| formula | system | theory | remark | result |
|---|---|---|---|---|
| reaction Ir(cod)(Cp)* → Ir(cyclo[CCH2CH2CHCHCH2CH2CH])(Cp)* + H* on Ir(211) precovered with 7.7 NH per nm² | 1.82 nm² cell, cod: 1,5-cyclooctadiene | harmonic transition-state theory on RPBE//rev-vdW-DF2 | an adsorbate's ring lies on the surface, and has nearly left its metal; may be too fast, as any rise to the separated fragments isn't counted; the reactant is unbound in this method, so this means little | log10(kf/s⁻¹) at 200 °C 13.0; log10(kf/s⁻¹) at 300 °C 13.1; log10(kf/s⁻¹) at 400 °C 13.1 |
| amorphous mixed oxide of indium, gallium and zinc in the atomic proportions 5:1:6 | Zn atom (bonded to 4 O at 1.91 to 1.98 Å), defect-free quenched configuration #6 | r²SCAN with semicore states | such values missed their lab check; a learned potential made the glass | electric quadrupole interaction constant C_Q(⁶⁷Zn) -8.6 MHz |